Formula & Space group & System & Functional & Remark & Result \\
\hline
amorphous multicomponent oxide with In, Ga and Zn cations in a mole ratio of 5:1:3 & - & In atom (bonded to 5 O; 2.94 Å from the defect) at an O vacancy (charge +2; the missing O was bonded to 3 In; nearest metals In at 2.3 Å, In at 2.6 Å, In at 2.6 Å, Zn at 2.9 Å and In at 2.9 Å) & r2SCAN & not checked against measurements; a learned potential made the glass; without the cell's charged background, about 0.2 eV higher per unit of positive charge; with the core hole its sign may differ & initial-state In 1s core-level binding energy shift relative to the In average in the defect-free film 0.07 eV; initial-state In 1s core-level shift (CLS) from the same atom's binding energy in the pristine structure 0.15 eV \\
Br–Cd pair (neutral atoms, isolated) & - & lowest state found, impact parameter b = 0, vs. E$_{cm}$ & scalar-relativistic Hartree-Fock & not checked against measurements & turning-point distance for a collision energy of 1 eV 2.006 Å; turning-point distance for a collision energy of 3 eV 1.890 Å; turning-point distance for a collision energy of 10 eV 1.681 Å; turning-point distance for a collision energy of 30 eV 1.434 Å; turning-point distance for a collision energy of 100 eV 1.147 Å; turning-point distance for a collision energy of 300 eV 0.910 Å \\
reaction GeF$_3$-GeH$_3$ + H2O (Ge-Ge cleavage, aqueous, Ge cluster model) & - & +3 explicit H2O, pure H2O, associative & ωB97M-V/SMD//B3LYP-D4 & this method missed its lab check & reactant-complex free energy at 25 °C, referenced to the free reactants 26.1 kJ mol⁻¹; relative free energy ΔG of the adduct IM1 at 25 °C (separated reactants taken as zero) 10.2 kJ mol⁻¹; second-intermediate free energy referenced to the free reactants (adduct, 25 °C) 29.0 kJ mol⁻¹; Gibbs energy of the third transition state relative to the separated reactants (Ge-Ge breaks and 2 H transfers, 25 °C) 189.7 kJ/mol; relative Gibbs energy of the post-reaction complex (25 °C, separated reactants as zero) 22.5 kJ mol⁻¹ \\
TiSi2 & Fddd & F migration by the interstitial mechanism, with a the shortest axis and c the longest, in the fastest direction, along [100], under 1 bar of F2, as if the solution stayed dilute and no compound formed & PBEsol + harmonic transition-state theory on rescaled r2SCAN geometries and vibrations & not checked against measurements & log10 permeability in atoms/(m·s) at 100 °C 12.3; log10 permeability in atoms/(m·s) at 400 °C 14.8; log10 permeability in atoms/(m·s) at 800 °C 16.2 \\
NH$_3$ + O → NH$_2$ + OH reaction with all species adsorbed on Co/Si-terminated CoSi(100) & - & - & harmonic transition-state theory on rev-vdW-DF2 & this method missed its lab check on barriers & log10 of the reverse rate coefficient in s⁻¹ per surface site at 300 °C, for unit coverages of the reacting species 5.4 \\
reaction of SiF(NH$_2$)$_3$ with H$_2$O in water to give NH$_3$ and SiF(OH)(NH$_2$)$_2$ & - & in pure water, 1 M undissociated molecules, continuum solvation only & r2SCAN-D4/SMD//B3LYP-D4 & checked against only a few measurements & change in Gibbs energy on reaction at 25 °C -50.7 kJ mol⁻¹ \\
AlN(0001) with 75% NH$_2$ and 25% NH$_3$ on the top-layer Al sites & - & C atom (in C4HF5; bonded to 2 F and C) of reacted hexafluorobutadiene (split into C4HF5 (with H from the slab, on N) and F (with no bond to the surface)), surface coverage 1.00 nm⁻² & r2SCAN+rVV10 & the slab has an unscreened polarization field; other products may be lower & r(C-F) 1.32 Å; C-C bond distance 1.32 Å; height above the topmost non-hydrogen atom of the adsorbate-free surface 3.0 Å \\
Ru(0001) with 4.0 F per nm² on its terrace & - & etch step *RuO2F + *F → RuO2F2(g) (the Ru is an adatom, and takes F from the terrace), 1.01 nm² cell & RPBE//r2SCAN+rVV10 & not checked against measurements; a higher saddle may lie on the way; the path was followed in a higher electronic state & overall barrier height with desorption, max(E$_j$ − E$_i$) for state j after state i 3.32 eV \\